DFT results

| Compound | Space group | Case | Theory | Remark | Result |
|---|---|---|---|---|---|
| an adlayer of CH2CHCH2 on Mo(111) | - | 1.2 nm² cell | rev-vdW-DF2 | - | mean formation energy per adsorbate (5.8 per nm², against CH4(g) and H2(g)) 2.20 eV |
| the gas-phase ion-pair formation e⁻ + Si(OH)2(OMe)2 → Si(OH)(OMe)2⁺ + OH⁻ + e⁻ | - | - | CCSD(T)//ωB97X-D3(BJ) | not checked against measurements | thermochemical threshold energy at 0 K 10.39 eV |
| P-3m1 Pt2Al3(01-12) with one adsorbed C atom per cell | - | 151 Å² surface supercell | LAK + Boltzmann transport | the same calculation in r2SCAN missed its lab check on pure metals | diffuseness 1 - p of electron scattering (share of drift momentum lost, 0 if specular) 0.847; added resistivity times thickness per surface of a thick film (averaged over current directions) 24.69 μΩ cm nm; added resistivity times thickness per surface of a thick film (current along [2-1-10]) 20.34 μΩ cm nm; added resistivity times thickness per surface of a thick film (current along [01-1-1]) 29.02 μΩ cm nm; diffuse-scattering cross-section per defect 48.6 Å²; rise in resistivity times thickness over the clean surface's, scaled to one defect per nm² 14.16 μΩ cm nm |
| Si(111), with one H on each top Si atom | - | ordered monolayer of the alkene C13H26 (Si-H* + R-CH=CH2 → Si-CH2CH2R*, R = undecyl), 3.13 molecules per nm², 2 per cell | rev-vdW-DF2 | this kind of calculation missed its lab check; such changes were mostly too negative | change in work function on coating (the step in the vacuum level, with no band bending) -0.61 eV |
| aqueous cleavage of the Si-N bond of SiF3-N(SiH3)2 (a cluster model of silicon nitride) by HO2⁻ (keeping its O-O bond) | - | with 3 extra explicit water molecules and 1 M etchant, via an associative route | LC-ωPBE-D3(BJ)/SMD//B3LYP-D4 | this method missed its lab check; no saddle was found, so a constrained structure stands in for it; in ωB97M-V/SMD it lies below a neighboring minimum, so is no barrier from that side | Gibbs energy of the first transition state relative to the separated reactants (Si-O forms, 25 °C) 21.2 kJ/mol |
| In-Ga-O in the amorphous phase (In:Ga at. ratio 1:1) | - | random atom, without defects | HSE06 ΔSCF on r2SCAN geometries | not checked against measurements; a learned potential made the glass | core-level In 3d binding-energy shift (relative to its element's mean in the defect-free film, mean over 8 sites) -0.08 eV; core-level In 3d binding-energy shift (relative to its element's mean in the defect-free film, lowest of 8 sites) -0.44 eV; core-level In 3d binding-energy shift (relative to its element's mean in the defect-free film, highest of 8 sites) 0.51 eV; scatter (1σ) of the core-level In 3d binding-energy shift (over 8 sites) 0.29 eV; core-level In 3d binding-energy shift (relative to its element's mean in the defect-free film, mean over the 3 sites where it's bonded to 5 O) -0.03 eV; core-level In 3d binding-energy shift (relative to its element's mean in the defect-free film, mean over the 4 sites where it's bonded to 6 O) -0.03 eV |
| the gas-phase ion-pair formation e⁻ + P(NCO)3 → P(NCO)2⁺ + NCO⁻ + e⁻ | - | - | PBE0-D3(BJ)//ωB97X-D3(BJ) | not checked against measurements | thermochemical threshold energy at 0 K 8.06 eV |
| alpha-quartz SiO2 | P3221 | P on Si's site next to interstitial O, charge 0, spin 1/2, about C2 symmetry, nucleus: O with 1 Si at 1.61 Å and 1 P at 1.65 Å, 2.14 Å from the atom with the most spin, mean of 2 alike | hybrid DFT (HSE06) | - | isotropic ¹⁷O hyperfine coupling a -19.7 MHz; axial ¹⁷O hyperfine coupling b (A∥ = a + 2b) -21.6 MHz; quadrupole coupling eQVzz/h of ¹⁷O -6.78 MHz; field-gradient asymmetry η 0.33; net spin on the atom (in its Voronoi cell) 0.113 electrons; net s spin on the atom (in its PAW sphere) 0.003 electrons |
| electron-induced dipolar dissociation of gaseous GeH(OH) into GeH⁺ and OH⁻ | - | - | PBE0-D3(BJ)//ωB97X-D3(BJ) | not checked against measurements | thermochemical threshold energy at 0 K 10.42 eV |
| gas-phase dissociation Rh(EtCp)⁻ → Rh⁻ + EtCp | - | - | ωB97M-V//ωB97X-D3(BJ) | not checked against measurements; an atom's spin-orbit lowering may be too small | dissociation energy at 0 K 2.74 eV |
| dissociation of GaCl(AsH3)⁻ into Ga(AsH3)⁻ and Cl in the gas phase | - | - | ωB97M-V//ωB97X-D3(BJ) | not checked against measurements | dissociation energy at 0 K 4.68 eV |
| amorphous InGaZnO4 (cooled at 270 K/ps) | - | O atom (bonded to 2 In and 1 Ga; 3.44 Å from the defect) at an O vacancy (charge 0; the missing O was bonded to 2 In and 1 Ga; nearest metals In at 1.7 Å, In at 2.1 Å, Ga at 2.4 Å, Ga at 3.1 Å and Ga at 3.4 Å) | LAK on r2SCAN geometries | such values missed their lab check; a learned potential made the glass; the structure isn't a minimum in HSE06 | quadrupole coupling C_Q of ¹⁷O 5.30 MHz |